First-principles data

| formula | space group | case | functional | remark | result |
|---|---|---|---|---|---|
| Sc4Co2PtZn | R-3m, no. 166 | - | r²SCAN | - | electric field gradient Vzz at Pt -2.75 ×10²¹ V/m²; platinum electric field gradient (EFG) asymmetry parameter 0.47 |
| BaSi2O5 | C2/c, no. 15 | point defect Cl_O, Wyckoff position 8f (0.23, 0.01, 0.91), at the chemical potential limit most favorable to the defect | r²SCAN with HSE06 band edges | - | defect formation energy E^f for a mid-gap Fermi level 0.93 eV |
| BaPtIO6 | P312, no. 149 | - | r²SCAN | - | ΔE_hull 114 meV atom⁻¹; atomization energy per atom 3.96 eV atom⁻¹; mass density 6.38 g/cm3; formation energy with SOC -1.072 eV atom⁻¹ |
| MnFeAl2 | P4/mmm | - | r²SCAN + SOC | - | magnetocrystalline anisotropy K -0.30 MJ/m³; magneto-crystalline anisotropy energy E_MCA -0.049 meV per magnetic atom |
| Ca3Al2Ge3O12 garnet | - | temp. 600 K | r²SCAN | - | median mean free path (MFP) of heat-conducting phonons 39 nm; median phonon group velocity (heat-carrying modes) 4.4 km/s; median phonon scattering time for heat-carrying modes 9.4 ps |
| Sc8IrAu2 | C2/m, no. 12 | Mössbauer hyperfine parameters of 197Au | r²SCAN | - | gold quadrupole splitting Δ -2.15 mm/s; electric field gradient Vzz at Au -19.4 ×10²¹ V/m²; gold electric field gradient (EFG) asymmetry parameter 0.51 |
| Ti2AuIn | P4/mmm, no. 123 | - | r²SCAN | - | magnitude of the Au quadrupole coupling constant 364 MHz; highest ν_NQR(Au) 182 MHz |
| Ba5NbN4F2 | Amm2, no. 38 | - | r²SCAN | - | per-atom electron population of the occupied Ba(5p) states 5.9; VBM-referenced center of mass of the occupied Ba 5p partial DOS -14.18 eV; per-atom electron population of the occupied Nb(4d) states 3.0; VBM-referenced center of mass of the occupied Nb 4d partial DOS -3.82 eV; per-atom electron population of the occupied N(2p) states 4.4; VBM-referenced center of mass of the occupied N 2p partial DOS -2.92 eV |
| C17H15ClO | P-1, no. 2 | - | r²SCAN+rVV10 shifted to the HSE06 gap | - | Abbe's number 8.4 |
| Bi(0001)/Al2O3(0001) (corundum structure) interface | - | - | r²SCAN+rVV10 | this method failed a lab check: a work of adhesion's change between two substrates | equilibrium wetting angle θeq 78 deg |
| P6/mmm YCu5(10-10) on Pnna BiTaO4(100) | - | - | r²SCAN+rVV10 | - | interface dipole Δ 0.06 eV |
| CrZn12 | I4/mmm, no. 139 | - | r²SCAN + SOC | - | μ_orb of Cr (spins ∥ c) -0.016 Bohr magnetons; μ_orb of Cr (spins ∥ a) -0.016 Bohr magnetons |